Calculated properties

rSCAN gives orthorhombic PdGe (remark: doubtful: it includes the strain energy of another functional's geometry) an energy of formation of -0.4 eV per atom.

DFT (LDA) predicts that Cd5ZnS4Se2 in Cm (remark: doubtful: it includes the strain energy of another functional's geometry) has an energy of formation of -0.6 eV per atom.

DFT-PBEsol gives Fr2Na2TeSe in Imma an energy of formation of -1.0 eV per atom.

PET-OMAD-S (machine-learned potential) gives the Ru-Rh-Pt compound RuRh3Pt4 in P4/mmm, #123 an energy of formation of 0.1 eV per atom.

PET-OMat-S (machine-learned potential) predicts that Ru2Ti2CN in Pm, #6 has an energy of formation of -0.6 eV per atom.

DFT (LDA) gives strontium lead chloride (SrPbCl4) in R-3m, #166 ((2,2) superlattice) an energy of formation of -2.2 eV per atom.

DFT (LDA) predicts that calcium indium oxide (CaIn2O4) in P2_1/m, #11 has an energy of formation of -2.2 eV per atom.

BEEF-vdW gives TiNb2Sn in P42/mmc an energy of formation of -0.2 eV per atom.

DFT-PBEsol gives Sr2PdPtAg2Ge4 in C222, #21 an energy of formation of -0.5 eV per atom.

r²SCAN+rVV10 gives the Sr-Ni-Mn-Zn compound SrNiMnZn in R3m, #160 an energy of formation of -0.1 eV per atom.

DFT-r2SCAN predicts that lead titanium oxide (Pb2Ti3O8) in C2/m, #12 has an energy of formation of -2.7 eV per atom.

DFT (LDA) gives Al3Se2S2 in C2/m (remark: doubtful: it includes the strain energy of another functional's geometry) an energy of formation of -0.9 eV per atom.

optPBE-vdW gives the Ag-Sc compound Ag4Sc in I4/m, #87 an energy of formation of -0.2 eV per atom.

DFT-HSE06 gives HfPdCuGa in F-43m (remark: doubtful: it includes the strain energy of another functional's geometry) an energy of formation of -0.6 eV per atom.

SOGGA predicts that In7NAs6 in R3m, #160 (remark: doubtful: it includes the strain energy of another functional's geometry) has an energy of formation of 0.0 eV per atom.

DFT-r2SCAN gives the La-Y-Ga compound LaYGa2 in P4/mmm, #123 an energy of formation of -0.7 eV per atom.

RPA@r²SCAN predicts that SrTa2O6 in P4/mmm has an energy of formation of -3.2 eV per atom.

SCAN+rVV10 gives the La-Pd-Cu compound La2PdCu3 in Pmm2, #25 (remark: doubtful: it includes the strain energy of another functional's geometry) an energy of formation of -0.4 eV per atom.

DFT-r2SCAN predicts that TiNi2Al in P63/mmc has an energy of formation of -0.6 eV per atom.

RPA@r²SCAN predicts that aluminum gallium nitride (Al3GaN4) in Pm-3m, #221 has an energy of formation of -1.1 eV per atom.

DFT-r2SCAN predicts that Cs6Au2I3Br in C2, #5 has an energy of formation of -1.4 eV per atom.

PBEsol+D3(BJ) predicts that Ga2S2Se in Cc, #9 has an energy of formation of -0.7 eV per atom.

DFT (LDA) predicts that the In-Sn compound In5Sn in Cmmm, #65 (remark: doubtful: it includes the strain energy of another functional's geometry) has an energy of formation of 0.0 eV per atom.

vdW-DF-C09 gives barium rhodium germanide (BaRhGe3) in I4mm, #107 an energy of formation of -0.7 eV per atom.